Computed values

clean (111) surface of copper in comparison with amorphous HfO2 bearing 6.7 OH per square nanometer, initial uptake of (cyclopentadienyl)trimethoxohafnium with no inhibitor, at 10 Pa precursor by transition-state theory on rev-vdW-DF2//r2SCAN+rVV10 (no better than guessing on published processes) (remark: this method missed its lab check on sticking probabilities; first steps on ideal surfaces, not a film's selectivity; one patch of a glass that a learned potential made; the limits are for a further step that takes 1 s or no time; this approach missed its lab check on selectivity; uptake on HfO2 may be too high) → lower bound on the uptake rate on Cu(111) relative to that on HfO2 at 350 °C, as log10 -8.5